Computed values

When V$_{2}$NbHfC$_{4}$ (P2/m, No. 10) is calculated with r2SCAN, the mean V-site bond distance (CN = 6) is 2.129 Å.
When MoVS$_{4}$ (Pm, No. 6) is calculated with r2SCAN+D3(BJ), the mean V-site bond distance (CN = 6) is 2.345 Å.
We ran r2SCAN+rVV10 on V3S5Se (Cm) and found that its mean V-site bond distance (CN = 6) is 2.370 Å.